First-principles data

Mn₂WSi in Fm3̄m, #225 by r²SCAN => PDOS(E_F) of manganese 3d orbitals per eV per atom of Mn 0.43, PDOS(E_F) of tungsten 5d orbitals per eV per atom of W 0.11, PDOS(E_F) of silicon 3p orbitals per eV per atom of Si 0.009
PtZnAl₄ in I4₁/amd, #141 by r²SCAN => PDOS(E_F) of platinum 5d orbitals per eV per atom of Pt 0.12, PDOS(E_F) of zinc 3d orbitals per eV per atom of Zn 0.012, PDOS(E_F) of aluminum 3p orbitals per eV per atom of Al 0.33
La₃CuAg in Cmcm, #63 by r²SCAN => PDOS(E_F) of lanthanum 5d orbitals per eV per atom of La 1.05, PDOS(E_F) of lanthanum 4f orbitals per eV per atom of La 0.11, PDOS(E_F) of copper 3d orbitals per eV per atom of Cu 0.11, PDOS(E_F) of silver 4d orbitals per eV per atom of Ag 0.071
TiV₅Sn₂ in P4̄m2, #115 by r²SCAN => PDOS(E_F) of titanium 3d orbitals per eV per atom of Ti 0.96, PDOS(E_F) of vanadium 3d orbitals per eV per atom of V 0.53, PDOS(E_F) of tin 5s orbitals per eV per atom of Sn 0.011, PDOS(E_F) of tin 5p orbitals per eV per atom of Sn 0.12
CrAm₆Si₂S₁₄ in P3, #143 by r²SCAN => PDOS(E_F) of chromium 3d orbitals per eV per atom of Cr 0.052, PDOS(E_F) of americium 6d orbitals per eV per atom of Am 0.059, PDOS(E_F) of americium 5f orbitals per eV per atom of Am 1.35, PDOS(E_F) of silicon 3p orbitals per eV per atom of Si 0.008, PDOS(E_F) of sulfur 3p orbitals per eV per atom of S 0.14
Sc₂AuSn in I4/mmm, #139 by r²SCAN => PDOS(E_F) of scandium 3d orbitals per eV per atom of Sc 0.92, PDOS(E_F) of gold 5d orbitals per eV per atom of Au 0.11, PDOS(E_F) of tin 5s orbitals per eV per atom of Sn 0.014, PDOS(E_F) of tin 5p orbitals per eV per atom of Sn 0.27
Sc₂Zr₃TaN₆ in C2/m, #12 by r²SCAN => PDOS(E_F) of scandium 3d orbitals per eV per atom of Sc 0.23, PDOS(E_F) of zirconium 4d orbitals per eV per atom of Zr 0.46, PDOS(E_F) of tantalum 5d orbitals per eV per atom of Ta 0.63, PDOS(E_F) of nitrogen 2p orbitals per eV per atom of N 0.096
CrPt₉In₂ in P4/mmm, #123 by r²SCAN => PDOS(E_F) of chromium 3d orbitals per eV per atom of Cr 2.60, PDOS(E_F) of platinum 5d orbitals per eV per atom of Pt 0.95, PDOS(E_F) of indium 5s orbitals per eV per atom of In 0.088, PDOS(E_F) of indium 5p orbitals per eV per atom of In 0.095